Calculated properties

We ran HSE06 hybrid DFT on the V_Zr defect in m-ZrO2 (charge -1, spin 1/2, about C1 symmetry, nucleus: Zr with 7 O at 1.92 to 2.75 Å, 2.75 Å from the atom with the most spin) (remark: the state is in doubt; the isotropic part is numerically unsure by about 3 MHz; the isotropic part lacks core polarization) and found that its zirconium-91 principal hyperfine coupling (smallest in magnitude) is 2.13 MHz, its zirconium-91 principal hyperfine coupling (intermediate in magnitude) is 2.29 MHz and its zirconium-91 principal hyperfine coupling (largest in magnitude) is 2.48 MHz. When V_O–Al_Zr in ordered Hf0.5Zr0.5O2 (space group Pc) (polar orthorhombic phase, Hf and Zr in alternate (001) planes, charge +2, spin 1/2, on the O site with 2 Hf and 2 Zr at a mean 2.19 Å, about C1 symmetry, nucleus: Zr with 7 O at 2.04 to 2.29 Å, 3.69 Å from the atom with the most spin) is calculated with HSE06 hybrid DFT (remark: the isotropic part is numerically unsure by about 3 MHz; the isotropic part lacks core polarization), the zirconium-91 principal hyperfine coupling (smallest in magnitude) is 2.67 MHz, the zirconium-91 principal hyperfine coupling (intermediate in magnitude) is 3.17 MHz and the zirconium-91 principal hyperfine coupling (largest in magnitude) is 3.51 MHz.